Computed values

Task: estimate the r2SCAN result for CuLa4Pt3 [Pm].
Answer: states at the Fermi level per eV per atom of its element (La 5d) 1.08, states at the Fermi level per eV per atom of its element (La 4f) 0.10, states at the Fermi level per eV per atom of its element (Pt 5d) 0.14 and states at the Fermi level per eV per atom of its element (Cu 3d) 0.075

Q: What does r2SCAN give for Ca2NiSn2 [Pmmn]?
A: The states at the Fermi level per eV per atom of its element (Ca 3d) is 0.32, the states at the Fermi level per eV per atom of its element (Ni 3d) is 0.56, the states at the Fermi level per eV per atom of its element (Sn 5s) is 0.027 and the states at the Fermi level per eV per atom of its element (Sn 5p) is 0.47.